First-principles data

compound & symmetry & system & theory & remark & result \\
\hline
Pd₁₂CuSb₃ & No. 123 & neutral Cu antisite on the Sb site (site 1 of 2), 32 atoms per supercell, pure elements as reference & PBEsol & - & ΔEf 1.59 eV \\
SrTcO₃(110) slab & No. 12 & 10.4-Å-thick slab & PBEsol & - & conduction band minimum below the vacuum level 3.19 eV \\
TaCo₂Al₅(100) slab & No. 139 & 3.9-Å-thick slab & r2SCAN & - & net magnetic moment μ 0.27 μB per atom \\
CoPtCu₂(110) slab & No. 99 & 7.5-Å-thick slab & LDA & doubtful: it includes the strain energy of another functional's geometry & surface formation energy 2.39 J/m^2 \\
HgZnSe2 & Pna21 & (100) surface, 14.3 Å film & HSE06 & - & conduction band minimum below the vacuum level 4.51 eV \\
Mg₅Sb & No. 65 & Mn-for-Mg substitution (site 2 of 3), 1 of 30 replaced & HSE06 & - & electronic DOS in a window of about ±0.4 eV centered on the Fermi energy 0.348 states/eV per atom; spin polarisation in the vicinity of the Fermi level -0.75 %; total spin moment ms of the cell 4.176 Bohr magnetons; largest atomic spin magnetic moment 4.527 Bohr magnetons \\
HfSeTe & Cm & neutral Se vacancy (site 3 of 3), 27-atom cell & HSE06+D3(BJ) & - & electronic DOS in a window of about ±0.4 eV centered on the Fermi energy 0.342 states/eV per atom \\
tungstic oxide & No. 129 & Fe-for-W substitution, with 25% iron & PBEsol+U & - & total spin moment ms of the cell 3.928 Bohr magnetons; largest atomic spin magnetic moment 1.964 Bohr magnetons \\
NbMo2 & I4/mmm & (001) surface, 4.8 Å film & PBEsol & - & surface formation energy 3.85 J/m^2 \\
PdAuBi₄ & No. 14 & - & PBEsol & - & bulk modulus B0 79 GPa \\
RuAuZn₂ & No. 123 & neutral Au antisite on the Ru site, simulation box of 32 atoms & optB88-vdW & - & electronic DOS in a window of about ±0.4 eV centered on the Fermi energy 0.351 states/eV per atom \\
Mn₂SbVO₆ & No. 14 & - & PBEsol & not the ground state & bulk modulus B0 187 GPa \\